DFT results

According to scalar-relativistic MP2, an isolated pair of neutral Ne and Rh atoms (lowest electronic state found, classical scattering by the repulsive part of the potential, by centre-of-mass energy) (remark: not checked against measurements; less sure, as one determinant describes the pair poorly) has a diffusion cross section at 100 eV of 3.15 Å², a diffusion cross section at 300 eV of 1.84 Å², a diffusion cross section at 1000 eV of 0.926 Å² and a diffusion cross section at 3000 eV of 0.436 Å². At the DD-PBE0 level, a single F-for-O substitution in an amorphous oxide with cation composition In:Ga:Zn = 2:2:1 (at an O site originally bonded to In at 2.12 Å, Zn at 2.13 Å, In at 2.19 Å, In at 2.25 Å, Fermi level at the conduction band minimum, against ½F2 and ½O2) (remark: a learned potential made the glass; not checked against measurements; one site in one model) shows a defect formation energy, q = +1 of -1.10 eV.